Calculated properties

1. TiNa3OF5 [P21, #4]: DFT-r2SCAN volume 12 Å^3/atom